hexagonal LaPdBi (P63/mmc, No. 194) was studied in r²SCAN+rVV10, where its La 5d PDOS at EF (states/eV/La atom) equals 0.24, its La 4f PDOS at EF (states/eV/La atom) equals 0.013, its Pd 4d PDOS at EF (states/eV/Pd atom) equals 0.053, its Bi 6s PDOS at EF (states/eV/Bi atom) equals 0.005 and its Bi 6p PDOS at EF (states/eV/Bi atom) equals 0.022.